First-principles data

MnFe2 (#164), (0001)-plane biaxial strain: -0.75% / WC / D(E) averaged from about 0.2 eV below to about 0.2 eV above EF 1.290 states/eV per atom / average Fermi velocity 2.697 10⁵ m/s / electron spin polarization in an energy window around EF 51.19 % / maximum site-projected spin moment 2.049 μB
wurtzite AlN (P63mc) / MACE-MPA-0+D3(BJ) (machine-learned potential) / formation energy per atom -1.55 eV/atom [observed: formation enthalpy -318.6 kJ/mol (hexagonal)]
SnSe2, two-dimensional structure, ε_biax = +1.5% in plane / MACE-MPA-0 (machine-learned potential) (remark: without LO-TO splitting) / maximum zone-center phonon frequency (no LO-TO splitting) 213 cm-1
NbP (I41md), -3% biaxial strain in the (110) plane / SevenNet-0 (machine-learned potential) / strain energy per atom 29.76 meV/atom / average in-plane stress (σxx + σyy)/2 (tensile > 0) -10.40 GPa
cubic perovskite CaSnO3 (Pm-3m), at 1.5 GPa / RPBE / electron effective mass m* 0.23 m_e
W3Mo2 (Fmmm), +1% biaxial strain in the (001) plane / GGA-PBE / volume 16.2 Å³/atom
Pb3Se2Te (#12), (001)-plane biaxial strain: -1% / PET-OMat-S (machine-learned potential) / volume 31.5 Å³/atom
MoSSe (#187), (0001)-plane biaxial strain: -0.75% / LDA / volume 18.0 Å³/atom